RPBE run on Co2AlSi2 (space group P-3m1) (remark: +0.14 eV on another face) finished: adsorption energy of N by RPBE = 1.06 eV
r2SCAN+rVV10 run on AlAsO₄ (space group #82) finished: net moment = 0.0 μB/atom
r²SCAN run on TbRbSe₄ (space group #125), neutral vacant terbium site (VTb), Tb-rich finished: defect formation energy = 6.7 eV
r2SCAN+rVV10 run on MgIn2S4 (space group R-3m), (0001) surface finished: ionization energy = 6.1 eV
r²SCAN run on Co₅Fe (space group #189) finished: energy of formation = 0.1 eV/atom
r2SCAN, of the electrons alone, at long wavelengths run on Mg₂Cs₃Cl₇ (space group #139) finished: refractive index = 1.652, birefringence = 0.011
r²SCAN run on RuN2 (space group Pnnm), dilute Pt solute finished: heat of solution of Pt = 0.63 eV, heat of solution of Pt at saturation = 0.70 eV, change of volume by one atom of Pt = 1.2 Å³
r²SCAN run on ZnCu₂Pt (space group #123), (2 1 2) face finished: surface energy = 1.7 J/m2
r2SCAN+U+rVV10 run on NiY₂BaO₅ (space group #71) finished: net moment = 0.0 μB/atom
r²SCAN run on EuSrO₂ (space group #166) finished: volume = 17 Å³/atom
r²SCAN run on V5Ru6Ge (space group P2/m) finished: density = 9.63 g/cm³, energy above competing phases = 2 meV/atom, cohesive energy = 5.78 eV/atom, states at Fermi level = 0.50 per eV per atom
GGA-PBEsol run on Hf₄BN₂ (space group #166), (10-14) face finished: surface energy = 2.3 J/m2
r²SCAN run on Ti₅HfC₃ (space group #12) finished: net moment = 0.0 μB/atom
r²SCAN run on Pt₃ZnO₆ (space group #65) finished: density = 11.06 g/cm³, energy above competing phases = -33 meV/atom, cohesive energy = 4.41 eV/atom
r²SCAN run on Ga₂₃Zn₂₄BiO₂₄N₂₄ (space group #8) finished: energy of formation = -1.0 eV/atom
r²SCAN run on Ca2BeP2 (space group Cmc21), (021) surface (remark: may be polar) finished: surface energy = 1.0 J/m2
HSE06 run on ScY₇O₁₂ (space group #15) finished: computed least direct gap = 5.54 eV
r²SCAN run on AlAgSc₄Si₄ (space group #83), (2 1 1) face finished: surface energy = 1.4 J/m2
r²SCAN run on SnTi₃N (space group #221) finished: net moment = 0.6 μB/atom
r²SCAN run on Rb₂CsSiF₇ (space group #127) finished: elongation of the equilibrium shape = 1.61, flatness of the equilibrium shape = 1, share of the equilibrium shape on its main form of face = 49 %, mean surface energy of the equilibrium shape = 0.27 J/m², formation energy of a 5 nm particle = -3.294 eV per atom, sphericity of the equilibrium shape = 0.90
HSE06 run on Na2Zn3SnP4 (space group Cm) finished: computed least direct gap = 0.98 eV, computed band gap with spin-orbit coupling = 0.98 eV
r2SCAN+rVV10 run on Sr₅Ge₃ (space group #140) finished: energy of formation = -0.7 eV/atom
r²SCAN run on HgCa₂N (space group #194) finished: net moment = 0.0 μB/atom
r²SCAN run on Co₅Fe₂ (space group #12), (1 1 2) face finished: adsorption energy of O by r2SCAN = -0.55 eV